DFT results

At the WC level, Sr2SiGeS6 [Fm-3m] shows a V/N of 20.7 A^3/atom.
At the HISS+SOC level, the (10-10) face of CaLa2ZrO6 [R-3] (3.4-Å-thick slab) shows a conduction band minimum below the vacuum level of 1.34 eV.
According to PET-OMat-S (machine-learned potential), Zn3Al2Te6 [R3] has a VRH shear modulus G of 18.30 GPa, a Hill-averaged Young's modulus of 45.46 GPa, a C11 of 52.14 GPa, a C12 of 18.51 GPa, a C13 of 12.93 GPa and a C33 of 72.78 GPa.
At the DFT (LDA) level, a 2D sheet of NbSe2Cl2 [P-1] (number of layers: 2) shows a conduction band minimum below the vacuum level of 4.36 eV.